Within HSE06, the calcium–fluorine complex (Ca_Ga–F_O) in beta-gallia (most favourable atomic arrangement for each defect charge) (remark: the supercell may bias an open shell's anisotropy; it may have changed its form; not checked against measurements) is found to have a formation energy at -2% (001) biaxial strain relative to the unstrained crystal, charge state +1, Fermi level at the valence band maximum of 445 meV.
The beryllium–magnesium complex (Be_Si–Mg_Si) in 4H-silicon carbide (most favourable atomic arrangement for each defect charge) was studied in HSE06 (remark: it may have changed its form; not checked against measurements), where its change in defect formation energy at -2% biaxial strain in the (001) plane for charge state 0 equals 49 meV.